DFT results

Calculations on the (213) twin interface in beta-tin with RPBE (remark: the same calculation in r2SCAN missed its lab check; a lower structure may exist; may depend on the cell's size; sensitive to the k-points) yield a grain boundary energy of 0.168 J/m².

With transition-state theory on r2SCAN+rVV10, we obtain for the reaction Ru(dmbd)(CO)3 → C9H9O3Ru* + H* (by C-H scission; Ru(dmbd)(CO)3 = tricarbonyl(2,3-dimethylbutadiene)ruthenium) at a full inhibitor layer of ethanol (bound by EtOH → C2H5O* + ½ H2; 5.7 per nm²), less one molecule per cell, on Ru (0001), bare (cell footprint 1.57 nm², gas pressure set to 10 Pa) (remark: not checked against measurements; an unconfirmed saddle; assumes that the H is carried off; the inhibitors move aside, over an unknown barrier; with estimated vibrations) a log10 of the net rate per site in s⁻¹, ignoring competing reactions (150 °C) of -12.3, a log10 of the net rate per site in s⁻¹, ignoring competing reactions (250 °C) of -10.5 and a log10 of the net rate per site in s⁻¹, ignoring competing reactions (350 °C) of -9.2.

With RPBE//r2SCAN+rVV10, we obtain for the etch step (*Si)SiF3 + *Si-F → *Si-*Si + SiF4(g) (SiF4 leaving, with a neighbour's F; once the site has reacted with 2 F2) on Si(110) with a single fluorine atom chemisorbed on each first-layer silicon atom (cell area 1.25 nm²) (remark: r2SCAN+rVV10 missed its lab check on barriers; a higher saddle may lie on the way; the saddle covers only a later part of the step) an activation barrier of 0.83 eV.

Calculations on the reaction Si2H6(g) → SiH3* + SiH3* (dissociative adsorption) at two bonded surface atoms (bare Ge and bare Ge) on otherwise H-terminated Si(110) (1.25 nm² supercell) with transition-state theory on HSE06-D3(BJ)//r2SCAN+rVV10 with a CCSD(T) cluster correction (remark: r2SCAN+rVV10 missed its lab check on barriers) yield a log10 of the rate constant of crossing the barrier in s⁻¹ (from the adsorbed state, 800 °C) of 7.6 and a log10 of the rate constant of crossing the barrier in s⁻¹ (from the adsorbed state, 1000 °C) of 8.2.

With LAK on r2SCAN geometries, we obtain for a Zn atom (bonded to 4 O at 1.90 to 2.21 Å) in amorphous Ga-Zn oxide (Ga:Zn = 1:2) (defect-free, quenched sample 2) (remark: such values missed their lab check; a learned potential made the glass) a quadrupole coupling C_Q of ⁶⁷Zn of 27.1 MHz.

With HSE06 on r2SCAN geometries, we obtain for an H atom (neighbours Ga at 1.55 Å (which has 3 O), Zn at 1.98 Å (3 O); nearest O at 2.44 and 2.56 Å; H at 2.29 Å) at an O vacancy holding two H (charge 0; as two H on metals; the missing O was bonded to 2 Ga and 2 Zn; nearest metals Zn at 1.8 Å, Ga at 2.0 Å, Ga at 2.1 Å, Zn at 2.3 Å and Ga at 3.3 Å) in amorphous Ga-Zn oxide (Ga:Zn = 5:1) (remark: such values missed their lab check, which had only other elements; a learned potential made the glass) a quadrupole coupling C_Q of ²H of 0.089 MHz and a field-gradient asymmetry η of 0.07.

With HSE06, we obtain for a V_Ge center in the near-interface region of SiO2-on-Si0.75Ge0.25(001) with Si0.75Ge0.25 strained in plane to Si (distance into Si0.75Ge0.25 from interface 1: 2.1 Å, first coordination shell of 1 Ge and 3 Si) (remark: one site in one model; this method missed its lab check) an isotropic Si-29 hyperfine coupling of the atom with the most spin (charge state -1) of -270.3 MHz.

With HSE06 on r2SCAN+rVV10 geometries, we obtain for tetragonal (P42/nmc) HfO2 with Al on 12.5% of the cation sites and compensating vacancies on 3.12% of the O sites, with the dopants filling adjacent cation planes in turn, normal to the polar phase's a axis (variable-cell relaxation to zero stress, Hf28Al4O62 supercell) (remark: the same calculation in r2SCAN+rVV10 missed its lab check; the tetragonal cell is distorted, and is tetragonal only on average) an energy relative to the polar Pca21 phase of 13.9 meV per formula unit.

Calculations on an O atom (bonded to 1 H at 0.97 Å, 1 Al at 1.94 Å, 1 Cu at 2.09 Å and 1 Ga at 2.10 Å; bonded to the added H and Cu; 0.7 Å into the amorphous InGaZnO4 from the interface) at Cu on Ga's site with added H (charge 0; spin moment 1 μB; 1.6 Å into the amorphous InGaZnO4 from the interface) in a stack of Al2O3 on InGaZnO4 (both amorphous) with PBEsol ΔSCF on HSE06 geometries (remark: atoms' shifts narrowly missed their lab check; one small model of the interface) yield an initial-state part of the O 1s shift (relative to the same atom without the defect) of 1.03 eV and a final-state (screening) part of the O 1s shift (relative to the same atom without the defect) of 0.47 eV.

With binary-encounter-Bethe (BEB) theory on Hartree-Fock orbitals with an ωB97M-V threshold, we obtain for gaseous HfCl3(OiPr) (name: trichloro(isopropoxo)hafnium) (remark: not checked against measurements; Hartree-Fock's electronic state may differ from DFT's) a total electron-impact ionization cross section at 12 eV of 0.337 Å², a total electron-impact ionization cross section at 15 eV of 2.16 Å², a total electron-impact ionization cross section at 20 eV of 7.25 Å², a total electron-impact ionization cross section at 30 eV of 14.3 Å², a total electron-impact ionization cross section at 50 eV of 20.3 Å² and a total electron-impact ionization cross section at 70 eV of 21.7 Å².

Calculations on NiAs-type ScTe (space group P63/mmc) (r2SCAN structure) with PBEsol (remark: without dispersion, so weakly bound layers or chains may lie too far apart) yield a product ρλ of resistivity and mean free path (constant mean free path, along a) of 25.3 ×10⁻¹⁶ Ω m², a product ρλ of resistivity and mean free path (constant mean free path, along c) of 12.8 ×10⁻¹⁶ Ω m² and a product ρλ of resistivity and mean free path (constant mean free path, from the conductivity's mean over directions) of 19.1 ×10⁻¹⁶ Ω m².

Calculations on the gas-phase reaction Hf(OMe)4 + NH3 → Hf(NH2)(OMe)3 + MeOH with r2SCAN-D4//PBE0-D3(BJ) (remark: not checked against measurements) yield a reaction enthalpy at 298 K of 73.6 kJ/mol.

Calculations on P on Si's site in α-quartz SiO2 (space group P3221) (in its lowest form at each charge) with DD-r2SCAN (remark: not checked against measurements) yield a relaxation volume (charge +1, Fermi level at the valence band top) of -12.1 Å³, a relaxation volume (charge +1, Fermi level at the conduction band bottom) of 8.5 Å³, a slope of the formation energy with tensile biaxial strain in the (001) plane (charge +1, Fermi level at the valence band top) of 55 meV/%, a slope of the formation energy with tensile strain under uniaxial stress along [100] (charge +1, Fermi level at the valence band top, minimum over orientations) of 11 meV/% and a slope of the formation energy with tensile strain under uniaxial stress along [100] (charge +1, Fermi level at the valence band top, maximum over orientations) of 30 meV/%.

With LDA on r2SCAN+rVV10 geometries, we obtain for a vacancy of O at the 180° domain wall on (010) in polar orthorhombic (Pca21) Hf0.5Zr0.5O2 (with the tetragonal pattern reversed and the polar layers in register, which is locally Pbca, cations ordered in planes that alternate along c, at +1% biaxial strain across the polar axis, charge +2, defect at (0.25, 0.25, 0.25) of the non-polar parent's cell, 4-fold O site, one defect per 53 Å² of wall) (remark: not checked against measurements; uncorrected for its images' field, which can attract the wall) a binding energy to the wall (positive if they attract) of -0.001 eV and a size of its energy difference between the two domains of 0.088 eV.

Calculations on Al2O3 (space group R-3c) (corundum-type structure, in shear on (01-12) along [01-1-1], other stresses relaxed) with r2SCAN yield a strain normal to the plane (at 21% shear strain) of 1.6 %, a strain normal to the plane (at 24.5% shear strain) of 2.8 % and a strain normal to the plane (at 28% shear strain) of 6.2 %.

With rev-vdW-DF2, we obtain for a layer of N adatoms on the Al-terminated (110) face of gamma-phase TiAl (supercell area of 1.37 nm²) (remark: not checked against measurements; the surface itself rearranges; may be far too high, as forms that rebuild the surface were set aside) a mean formation energy per adsorbate (14.6 per nm², against N2(g)) of -1.78 eV.

Calculations on amorphous WN with one W atom replaced by Ga (site average) with r2SCAN (remark: not checked against measurements; a learned potential made the glass; only 1 site gave a value; sites were chosen for an easy hop of the host's atom) yield a barrier to hop into a neighbouring W vacancy of 0.19 eV.

Calculations on the reaction MoO2Cl2 → MoO2Cl* + Cl* at a full inhibitor layer of hexafluoroacetylacetone (enol) (bound by Hhfac → C5HO2F6* + ½ H2; 2.6 per nm²), less one molecule per cell, on bare Mo(110) (1.54 nm² cell) with rev-vdW-DF2//r2SCAN+rVV10 (remark: not checked against measurements) yield a transition-state energy (relative to the separated reactants) of -3.25 eV, an activation barrier (from the adsorbed state) of 0.07 eV and a reaction energy (from the separated reactants to the adsorbed products) of -3.42 eV.

Calculations on gaseous Al(nBu)Cl2 (name: butyldichloroaluminium) with PBE0-D3(BJ)//ωB97X-D3(BJ) (remark: not checked against measurements) yield an adiabatic electron affinity of 0.84 eV and an anion vertical detachment energy of 1.98 eV.

Calculations on the reaction C3H8(g) → CH(CH3)2* + H* (dissociative adsorption) at two neighbouring atoms of a step's edge (bare Si and bare Si) on stepped 4H-SiC(000-1) surface with bilayer steps, H-terminated except at the reaction site (2.62 nm² supercell) with r2SCAN+rVV10 yield a Bader charge of the reacting C atom at the transition state of -0.34 e and a Bader charge of the reacting H atom at the transition state of 0.06 e.

With rev-vdW-DF2, we obtain for SiCl2 adsorbed on the Si-terminated CoSi2(111) surface precovered with 16.1 Si atoms/nm² (supercell area of 1.12 nm²) a shortest bond from adsorbate Si to surface Si of 2.44 Å and a Cl-Si bond length within the adsorbate of 2.08 Å.

With rev-vdW-DF2//r2SCAN+rVV10, we obtain for the reaction 1/2 Cl2(g) → Cl(surface) on initially bare W(110), after adsorbing 3.5 Cl per nm² (0.85 nm² cell) (remark: r2SCAN+rVV10 missed its lab check) a mean reaction energy (from zero up to this coverage) of -2.83 eV and a mean reaction energy (from 1.2 per nm² up to this coverage) of -2.84 eV.

Calculations on the gas-phase dissociative electron attachment e⁻ + PO2Br → POBr⁻ + O with B2GP-PLYP-D3(BJ)//ωB97X-D3(BJ) (remark: not checked against measurements) yield a thermochemical threshold energy at 0 K of 3.32 eV.

Calculations on the magnesium–hydrogen complex (Mg_{Ga}–H_{i}) in monoclinic Ga2O3 (charge 0, on the Ga site with 6 O at 1.94 to 2.07 Å, atom: O with 2 Ga at 1.80 to 1.91 Å and 1 Mg at 2.00 Å, 2.0 Å from the defect) with HSE06 ΔSCF on r2SCAN geometries (remark: such values missed their lab check) yield a core-level O 1s binding-energy shift (relative to the same site in the perfect crystal) of -0.59 eV and a core-level O 1s binding-energy shift (relative to the mean over O's sites in the perfect crystal) of -0.82 eV.

Calculations on one He atom in Si27C18O45H54 model of porous organosilicate glass (SiCOH) with two methyls for every three silicon atoms (lowest-energy interstitial site of one cell, centre 2.83 Å from the nearest pristine host atom, shortest contact with the host He···H 2.83 Å) with PBE0-D3(BJ) on r2SCAN+rVV10 geometries (remark: not checked against measurements; the glass is a bond-switching model) yield a solution energy (from the free gas, negative if bound) of -0.04 eV.

With rev-vdW-DF2, we obtain for TaO2 (space group #88) a highest phonon frequency, without LO-TO splitting of 761 cm-1, a zero-point energy of 0.064 eV/atom and a vibrational entropy at 298 K per mole of formula units of 63.1 J/(mol K).

Calculations on gaseous Ti(NMe2)2(OiPr)2 with PBE0-D3(BJ) yield a dipole moment of 0.43 D, a HOMO energy of -5.83 eV, a calculated HOMO-LUMO gap of 5.31 eV, a zero-point energy of 943.9 kJ/mol, a standard entropy at 298 K of 657 J/(mol K) and a harmonic wavenumber of the strongest infrared band of 2966 cm-1.

Calculations on the reaction CH3CNCH3* + O* → CH3NCCH2* + OH* on Cu(111) with rev-vdW-DF2 (remark: not checked against measurements) yield a reaction energy (each species adsorbed separately) of 0.24 eV.

With RPBE, we obtain for hafnium substituting for nickel (Hf_{Ni}) in B31 NiSi (remark: not checked against measurements) a lowest principal value of the elastic dipole (positive if it expands the crystal) of 14.3 eV, a middle principal value of the elastic dipole (positive if it expands the crystal) of 14.8 eV and a highest principal value of the elastic dipole (positive if it expands the crystal) of 16.8 eV.

With BEEF-vdW on rescaled rev-vdW-DF2 geometries, we obtain for P adsorbed on Al-terminated Al3Ta(110) (P coverage 1.4 atoms/nm², lowest-energy site) (remark: the same calculation in rev-vdW-DF2 missed its lab check on pure metals) an adsorption energy (P taken from gaseous PH3 minus 3/2 H2, negative if exothermic) of -0.84 eV.

With PBEsol on rescaled r2SCAN geometries, we obtain for a free-standing [100] nanowire (d = 0.79 nm) of Al3Ti (space group #139) (D022 structure, 12 atoms per repeat, as Al9Ti3) a density of states at the Fermi level of 1.02 states/(eV atom).

With r2SCAN+rVV10, we obtain for wurtzite AlN with Mg on 16.7% of the cation sites and Zr on 16.7% of the cation sites (stress-free, one quasi-random Al32Mg8Zr8N48 cell, uniform polarization reversal through the layered hexagonal structure) (remark: this method missed its lab check; real films switch at far lower fields) an intrinsic coercive field from the path's steepest slope (forward) of 15.6 MV/cm and an intrinsic coercive field from the path's steepest slope (backward) of 15.0 MV/cm.